| formula | case | method | remark | net Ir deposition per ALD cycle at 200 °C [atoms/nm²] |
|---|---|---|---|---|
| thermal ALD growth of Ir on the Ir(211) substrate with an Ir(MeCp)(chd) half-cycle followed by the NH3 half-cycle | doses: 10 Pa for 2 s then 100 Pa for 10 s, with 5 s purges, chd: 1,3-cyclohexadiene | a mean-field microkinetic model on RPBE//rev-vdW-DF2 (worse than guessing on published processes) | this model missed its lab check; every site acts as a step edge in the model; the precursor already loosens a ligand as it lands; the model has no sink for the precursor's carbon, so any that stays limits growth; no growth of Ir, with solid C favoured; that may be false, as this functional puts deposition too far uphill | 0.063 |